According to LAK on r2SCAN geometries, an O atom (bonded to 2 In, 1 Ga and 1 Zn; 3.44 Å from the defect) at interstitial H (charge +1; as a hydroxyl; nearest metals Zn at 2.3 Å, Ga at 2.4 Å, Zn at 2.8 Å, Zn at 2.9 Å and Zn at 3.1 Å) in amorphous InGaZnO4 of low density (5.53 g/cm³) (remark: such values missed their lab check; a learned potential made the glass) has a nuclear quadrupole coupling constant C_Q of ¹⁷O of -2.19 MHz.